Computed values

1. Sc₅Tl₃ [I4/mcm]: DFT (r2SCAN) net magnetic moment 0.04 μB/atom
2. FeOsRu₄ [P6̄m2]: DFT (r2SCAN) density 13.44 g/cm³, cohesive energy 6.27 eV/atom, states at Fermi level 0.756 per eV per atom
3. Sn2TeCl2 [C2/m]: r2SCAN+rVV10 calculated least direct gap 1.52 eV
4. ordered Na₀.₂Li₀.₈ [R3̄m]: DFT-PBEsol logarithmic mean energy of the phonons that couple 15.3 meV, product of λ and the phonons' mean square energy 153 meV²
5. HLaRhSi [P4/nmm]: isotropic Eliashberg theory in PBEsol superconducting temperature by isotropic Eliashberg theory 0.3 K
6. C₄Nb₃Zr [P3̄m1]: DFT (r2SCAN) net magnetic moment 0.00 μB/atom
7. LuOI [P4/nmm]: vdW-DF3-opt2 formation energy -2.76 eV/atom
8. Na2TeI2Cl4 [C2/m]: r2SCAN+rVV10 (remark: without LO-TO splitting) highest zone-center phonon frequency 257 cm-1
9. AlBr₃La₃ [Pm3̄m]: DFT-PBEsol phonon-limited resistivity at 300 K 25.3 μΩ cm
10. HgTi [P4/nmm]: DFT-PBE formation energy -0.03 eV/atom
11. F₆KNaSi [F4̄3m]: r2SCAN, of the electrons alone, at long wavelengths birefringence 0.000, refractive index 1.344
12. ordered GeTe₀.₇₅Se₀.₂₅ [R3m]: r2SCAN+rVV10 net magnetic moment 0.00 μB/atom
13. ordered RbAt₃I₀.₅Br₀.₅ [P1]: r2SCAN+rVV10 static dielectric constant 15.1
14. LuS₂Y [P4/mmm]: DFT (r2SCAN) phonon-limited resistivity at 300 K 27.1 μΩ cm
15. LuS₃Sc [R3c]: r2SCAN+rVV10 formation energy -2.25 eV/atom
16. BaBiPt [P2₁3]: r2SCAN+rVV10 mean absorption of a small sphere in water from 400 to 700 nm 18.8 μm² per μm³
17. Hg₂NaSr [Fm3̄m], wavelength: 800, thickness: 10: DFT-PBEsol least plasma energy over polarisations 5.63 eV, ratio of the second-greatest to the greatest of the three principal plasma energies 1, reflectance at 800 nm 92 %, plasmonic quality −ε1/ε2 at 800 nm 5.00, lightness L* 87, redness a* -2
18. HfMgZr [P4/nmm]: DFT (r2SCAN) net magnetic moment 0.00 μB/atom
19. ordered K₀.₅Na₀.₅N₃ [Cmme]: DFT (r2SCAN) electronic permittivity 2.58, lowest optical vibration 46 cm⁻¹, highest vibration at Γ, with the longitudinal shift 2186 cm⁻¹, polar coupling factor 1/ε∞ − 1/ε0 0.251
20. ordered CuTe₀.₅Se₀.₅ [P4mm]: DFT-PBEsol net magnetic moment 0.00 μB/atom
21. Rb2AuGaF6 [I4/mmm]: hybrid DFT (HSE06) calculated band gap 3.81 eV
22. AlF₃H₂O₂Pb [P1̄]: r2SCAN+rVV10 net magnetic moment 0.00 μB/atom
23. orthorhombic CsSnBr3 [Pnma]: r2SCAN+rVV10 calculated least direct gap 0.88 eV
24. Na₃Pt₄V [I4̄3m], wavelength: 633, thickness: 10: DFT-PBE chroma C* 2, share of sunlight that a flat surface absorbs 38 %, transmittance of daylight through a film 10 nm thick 18 %, width of the hyperbolic range of photon energy 0.00 eV, contrast of the reflectance between polarisations at 633 nm 0 points
25. Nb₂Zr [I4/mmm]: DFT-PBEsol logarithmic mean energy of the phonons that couple 13.3 meV, London penetration depth without defects 52 nm, coherence length without defects 12 nm, spread of the superconducting gap over the Fermi surface 28 %, product of λ and the phonons' mean square energy 328 meV²
26. BiCHf₂ [P6₃/mmc]: DFT (r2SCAN) formation energy -0.66 eV/atom
27. Ag₃PS₄ [I4̄2m]: r2SCAN, of the electrons alone, at long wavelengths refractive index 2.568, birefringence 0.011
28. defect chalcopyrite Al₂HgS₄: DFT (r2SCAN) hydrostatic piezoelectric coefficient 0.0 pC/N, largest piezoelectric shear coefficient 12.4 pC/N, largest coupling of a shear thickness vibration 5.2 %
29. Ge₂LiN₃ [Cmc2₁]: hybrid DFT (HSE06) volume 11.0 Å³/atom
30. CdP₂Si [P4̄m2], temperature: 300: Boltzmann equation in PET-MAD (on a structure that the potential relaxed and DFT didn't) free path beyond which half of the heat is carried at 300 K by the Boltzmann equation in a learned potential 60.0 nm
31. LiPt₂Zn [I4/mmm]: DFT (r2SCAN) phonon-limited resistivity at 300 K along the best direction in r2SCAN 3.95 μΩ cm, ratio of the highest to the lowest resistivity by direction in r2SCAN 1.34, phonon-limited resistivity at 77 K by Ziman's formula in r2SCAN 0.82 μΩ cm, rise of the phonon-limited resistivity with temperature at 300 K in r2SCAN 0.36 % per K, Drude lifetime of the electrons at 300 K 20.3 fs, plasma energy in r2SCAN 7.47 eV
32. NaO₄Ru [I4₁/a]: r2SCAN+rVV10 density 4.00 g/cm³, cohesive energy 4.39 eV/atom